Task: estimate the RPBE result for a trivalent silicon defect bonded to three oxygen atoms near the SiO2/Si(110) interface in model 2 (3.5 Å into the amorphous SiO2 from interface 1, total charge 0, reaction: Si• + H2 → Si-H + H) (remark: one path at one site in one model; the same calculation in HSE06 missed its lab check).
Answer: initial-state energy on the reaction path, measured from the bare neutral dangling bond and isolated H2 0.34 eV, energy at the top of the minimum-energy path relative to the unreacted neutral dangling bond and isolated H2 1.09 eV, relative energy of the final state (zero: separated neutral dangling bond and H2 gas molecule) 0.92 eV and reaction energy from isolated reactants to isolated products 0.71 eV

Task: estimate the r2SCAN meta-GGA result for a Si dangling bond (backed by two Si and one O) near the interface of Al2O3 on Si(001) (0.6 Å into the Si from interface 2, the lower (001) face of Si against Al2O3, total charge 0, reaction: Si• + H2 → Si-H + H) (remark: one path at one site in one model; the released atom ends up bonded, not free; the same calculation in HSE06 missed its lab check).
Answer: initial-state energy on the reaction path, measured from the bare neutral dangling bond and isolated H2 0.08 eV, energy at the top of the minimum-energy path relative to the unreacted neutral dangling bond and isolated H2 0.97 eV and reaction energy from isolated reactants to isolated products 1.16 eV

Task: estimate the r²SCAN+rVV10 result for a dangling bond of Si3≡C• type near the SiO2 interface with both polar faces of 4H-SiC (model 2) (0.8 Å into the 4H-SiC from interface 2, the C face, (000-1), of 4H-SiC against SiO2, total charge 0, reaction: C• + H2 → C-H + H) (remark: one path at one site in one model; the same calculation in HSE06 missed its lab check).
Answer: initial-state energy on the reaction path, measured from the bare neutral dangling bond and isolated H2 -0.06 eV, energy at the top of the minimum-energy path relative to the unreacted neutral dangling bond and isolated H2 0.36 eV, relative energy of the final state (zero: separated neutral dangling bond and H2 gas molecule) 0.01 eV and reaction energy from isolated reactants to isolated products 0.17 eV

Task: estimate the HSE06 hybrid DFT result for a Ge dangling bond (backed by two Si and one Ge) near the interface of SiO2 on relaxed Si0.25Ge0.75(001) (1.4 Å into the Si0.25Ge0.75 from interface 1, total charge 0, reaction: Ge• + H2 → Ge-H + H) (remark: one path at one site in one model; the released atom ends up bonded, not free; this method missed its lab check).
Answer: initial-state energy on the reaction path, measured from the bare neutral dangling bond and isolated H2 0.20 eV, energy at the top of the minimum-energy path relative to the unreacted neutral dangling bond and isolated H2 1.59 eV, relative energy of the final state (zero: separated neutral dangling bond and H2 gas molecule) 0.44 eV and reaction energy from isolated reactants to isolated products 1.47 eV

Q: What does HISS give for a Ga dangling bond back-bonded to three N atoms near the interface of SiO2 on the polar faces of GaN (0.7 Å into the GaN from interface 1, the Ga face, (0001), of GaN against SiO2, total charge 0, reaction: Ga• + H2 → Ga-H + H) (remark: one path at one site in one model; the released atom ends up bonded, not free; the reactants have a lower arrangement; not checked against measurements)?
A: The initial-state energy on the reaction path, measured from the bare neutral dangling bond and isolated H2 is 0.50 eV.

Task: estimate the HSE06 hybrid DFT result for a Si dangling bond (backed by two Si and one Ge, a centre of the Pb family) near the interface of SiO2 on Si0.75Ge0.25(001) strained to Si (0.9 Å into the Si0.75Ge0.25 from interface 1, total charge 0, reaction: Si• + H2 → Si-H + H) (remark: one path at one site in one model; the released atom ends up bonded, not free; this method missed its lab check).
Answer: initial-state energy on the reaction path, measured from the bare neutral dangling bond and isolated H2 0.13 eV, energy at the top of the minimum-energy path relative to the unreacted neutral dangling bond and isolated H2 1.25 eV and reaction energy from isolated reactants to isolated products 1.09 eV

Q: What does LC-ωPBE give for an As dangling bond (backed by two Ga and one As) near the interface of Al2O3 on As-terminated GaAs(001) (1.2 Å into the GaAs from interface 1, the upper As-terminated (001) face of GaAs against Al2O3, total charge 0, reaction: As• + H2 → As-H + H) (remark: one path at one site in one model; the dangling bond's spin starts on another atom; the released atom ends up bonded, not free; not checked against measurements)?
A: The initial-state energy on the reaction path, measured from the bare neutral dangling bond and isolated H2 is -0.39 eV, the relative energy of the final state (zero: separated neutral dangling bond and H2 gas molecule) is -0.53 eV and the reaction energy from isolated reactants to isolated products is 1.45 eV.

Q: What does RPBE give for the •Ga≡N3 defect near the HfO2/GaN(0001) interface (0.7 Å into the GaN from interface 1, the Ga face, (0001), of GaN against HfO2, total charge 0, reaction: Ga• + H2 → Ga-H + H) (remark: one path at one site in one model; the released atom ends up bonded, not free; not checked against measurements)?
A: The initial-state energy on the reaction path, measured from the bare neutral dangling bond and isolated H2 is 0.58 eV and the reaction energy from isolated reactants to isolated products is 1.33 eV.

Q: What does LC-ωPBE give for a Si dangling bond (backed by three Si, a centre of the Pb family) near the interface of Si4O5N2/Si(001) (0.9 Å into the Si from interface 1, total charge 0, reaction: Si• + H2 → Si-H + H) (remark: one path at one site in one model; the released atom ends up bonded, not free; the reactants have a lower arrangement; the same calculation in HSE06 missed its lab check)?
A: The initial-state energy on the reaction path, measured from the bare neutral dangling bond and isolated H2 is 0.77 eV.

Task: estimate the HSE06 hybrid DFT result for a Ga dangling bond (backed by three N) near the interface of Si3N4 on the polar faces of Al0.25Ga0.75N (0.6 Å into the Al0.25Ga0.75N from interface 1, the metal face, (0001), of Al0.25Ga0.75N against Si3N4, total charge 0, reaction: Ga• + H2 → Ga-H + H) (remark: one path at one site in one model; the released atom ends up bonded, not free; an end point may not be fully relaxed; the path dips below its start; not checked against measurements).
Answer: initial-state energy on the reaction path, measured from the bare neutral dangling bond and isolated H2 0.78 eV

Task: estimate the r²SCAN+rVV10 result for a Si dangling bond (backed by two Si and one O) near the interface of Hf0.5Zr0.5O2/SiO2 on Si(001) (0.5 Å into the Si from interface 4, the lower (001) face of Si against SiO2, total charge 0, reaction: Si• + H2 → Si-H + H) (remark: one path at one site in one model; the released atom ends up bonded, not free; the same calculation in HSE06 missed its lab check).
Answer: initial-state energy on the reaction path, measured from the bare neutral dangling bond and isolated H2 -0.27 eV, energy at the top of the minimum-energy path relative to the unreacted neutral dangling bond and isolated H2 0.80 eV, relative energy of the final state (zero: separated neutral dangling bond and H2 gas molecule) -0.61 eV and reaction energy from isolated reactants to isolated products 0.99 eV

Q: What does RPBE give for Ge DB with Ge_2O backbonding near the HfO2/Ge(001) interface (0.4 Å into the Ge from interface 2, the lower (001) face of Ge against HfO2, total charge 0, reaction: Ge• + H2 → Ge-H + H) (remark: one path at one site in one model; the released atom ends up bonded, not free; the start is hardly a minimum; not checked against measurements)?
A: The initial-state energy on the reaction path, measured from the bare neutral dangling bond and isolated H2 is 1.20 eV.

Q: What does HSE06 hybrid DFT give for an N DB with three Ga back bonds near the Si3N4/GaN interfaces on the polar faces (1.0 Å into the GaN from interface 2, the N face, (000-1), of GaN against Si3N4, total charge 0, reaction: among the atoms of N• + H2, a step that breaks N-Si and forms N-H and Si-N) (remark: one path at one site in one model; the dangling bond's spin starts on another atom; not checked against measurements)?
A: The initial-state energy on the reaction path, measured from the bare neutral dangling bond and isolated H2 is -0.40 eV and the reaction energy from isolated reactants to isolated products is 0.25 eV.

Task: estimate the r2SCAN meta-GGA result for a C dangling bond (backed by three C) near the interface of SiO2 on diamond(111) (0.8 Å into the diamond from interface 2, total charge 0, reaction: C• + H2 → C-H + H) (remark: one path at one site in one model; not checked against measurements).
Answer: initial-state energy on the reaction path, measured from the bare neutral dangling bond and isolated H2 0.68 eV, energy at the top of the minimum-energy path relative to the unreacted neutral dangling bond and isolated H2 0.75 eV, relative energy of the final state (zero: separated neutral dangling bond and H2 gas molecule) 0.50 eV and reaction energy from isolated reactants to isolated products 0.22 eV

Q: What does HISS give for a Si dangling bond (backed by one Ge, one O and one Si) near the interface of SiO2 on Si0.5Ge0.5(001) strained to Si (0.7 Å into the Si0.5Ge0.5 from interface 2, total charge 0, reaction: Si• + H2 → Si-H + H) (remark: one path at one site in one model; the released atom ends up bonded, not free; the same calculation in HSE06 missed its lab check)?
A: The initial-state energy on the reaction path, measured from the bare neutral dangling bond and isolated H2 is 0.56 eV, the energy at the top of the minimum-energy path relative to the unreacted neutral dangling bond and isolated H2 is 1.17 eV, the relative energy of the final state (zero: separated neutral dangling bond and H2 gas molecule) is 0.44 eV and the reaction energy from isolated reactants to isolated products is 1.14 eV.

Q: What does RPBE give for a Ge dangling bond back-bonded to three Ge atoms near the GeO2/Ge(001) interface (model 2) (0.2 Å into the Ge from interface 2, total charge 0, reaction: Ge• + H2 → Ge-H + H) (remark: one path at one site in one model; the released atom ends up bonded, not free; not checked against measurements)?
A: The initial-state energy on the reaction path, measured from the bare neutral dangling bond and isolated H2 is 0.50 eV, the energy at the top of the minimum-energy path relative to the unreacted neutral dangling bond and isolated H2 is 2.15 eV, the relative energy of the final state (zero: separated neutral dangling bond and H2 gas molecule) is 0.97 eV and the reaction energy from isolated reactants to isolated products is 1.93 eV.

Task: estimate the r2SCAN meta-GGA result for a Si dangling bond (two Si and one O back bonds) near the interface of La-doped HfO2/SiO2/Si(001) (0.5 Å into the Si from interface 1, the upper (001) face of Si against SiO2, total charge 0, reaction: Si• + H2 → Si-H + H) (remark: one path at one site in one model; the released atom ends up bonded, not free; may include a change elsewhere in the stack; the same calculation in HSE06 missed its lab check).
Answer: initial-state energy on the reaction path, measured from the bare neutral dangling bond and isolated H2 -0.05 eV, energy at the top of the minimum-energy path relative to the unreacted neutral dangling bond and isolated H2 0.88 eV and reaction energy from isolated reactants to isolated products 1.01 eV

Task: estimate the r2SCAN meta-GGA result for a near-interface N dangling bond with mixed back bonds (two Ga, one Al) for SiO2 on polar-oriented Al0.25Ga0.75N (0.8 Å into the Al0.25Ga0.75N from interface 2, the N face, (000-1), of Al0.25Ga0.75N against SiO2, total charge 0, reaction: N• + H2 → N-H + H) (remark: one path at one site in one model; the start is hardly a minimum; the reactants have a lower arrangement; not checked against measurements).
Answer: initial-state energy on the reaction path, measured from the bare neutral dangling bond and isolated H2 0.55 eV

Task: estimate the LC-ωPBE result for an As DB [one Al, one Ga, one In back-bonded] near the Al2O3/As-terminated In0.5Ga0.5As(001) interface (1.1 Å into the In0.5Ga0.5As from interface 1, the upper As-terminated (001) face of In0.5Ga0.5As against Al2O3, total charge 0, reaction: As• + H2 → As-H + H) (remark: one path at one site in one model; the released atom ends up bonded, not free; not checked against measurements).
Answer: initial-state energy on the reaction path, measured from the bare neutral dangling bond and isolated H2 0.27 eV, relative energy of the final state (zero: separated neutral dangling bond and H2 gas molecule) -0.32 eV and reaction energy from isolated reactants to isolated products 1.52 eV

Q: What does HSE06 hybrid DFT give for a threefold-coordinated Si atom with one dangling bond and three C neighbours, near the interface between Al2O3 and 4H-SiC(0001) (0.9 Å into the 4H-SiC from interface 1, the Si face, (0001), of 4H-SiC against Al2O3, total charge 0, reaction: Si• + H2 → Si-H + H) (remark: one path at one site in one model; this method missed its lab check)?
A: The initial-state energy on the reaction path, measured from the bare neutral dangling bond and isolated H2 is 0.92 eV and the reaction energy from isolated reactants to isolated products is 0.79 eV.

Task: estimate the HSE06 hybrid DFT result for Ge DB with Ge_2O backbonding near the Al2O3/Ge(001) interface (0.9 Å into the Ge from interface 1, the upper (001) face of Ge against Al2O3, total charge 0, reaction: Ge• + H2 → Ge-H + H) (remark: one path at one site in one model; the released atom ends up bonded, not free; not checked against measurements).
Answer: initial-state energy on the reaction path, measured from the bare neutral dangling bond and isolated H2 0.13 eV, energy at the top of the minimum-energy path relative to the unreacted neutral dangling bond and isolated H2 0.82 eV and reaction energy from isolated reactants to isolated products 1.43 eV

Task: estimate the LC-ωPBE result for a threefold-coordinated Ge atom with one dangling bond and three Ge neighbours, near the interface between SiO2 and Ge(001) (1.1 Å into the Ge from interface 2, total charge 0, reaction: Ge• + H2 → Ge-H + H) (remark: one path at one site in one model; not checked against measurements).
Answer: initial-state energy on the reaction path, measured from the bare neutral dangling bond and isolated H2 -0.01 eV, energy at the top of the minimum-energy path relative to the unreacted neutral dangling bond and isolated H2 1.27 eV, relative energy of the final state (zero: separated neutral dangling bond and H2 gas molecule) 1.18 eV and reaction energy from isolated reactants to isolated products 1.18 eV

Q: What does LC-ωPBE give for silicon dangling bond backed by one germanium, one oxygen and one silicon atom near the interface of HfO2/SiO2 on Si0.75Ge0.25(001) strained to the silicon lattice (0.6 Å into the Si0.75Ge0.25 from interface 1, the upper (001) face of Si0.75Ge0.25 against SiO2, total charge 0, reaction: Si• + H2 → Si-H + H) (remark: one path at one site in one model; the released atom ends up bonded, not free; the same calculation in HSE06 missed its lab check)?
A: The initial-state energy on the reaction path, measured from the bare neutral dangling bond and isolated H2 is 0.14 eV, the energy at the top of the minimum-energy path relative to the unreacted neutral dangling bond and isolated H2 is 1.29 eV, the relative energy of the final state (zero: separated neutral dangling bond and H2 gas molecule) is 0.16 eV and the reaction energy from isolated reactants to isolated products is 0.88 eV.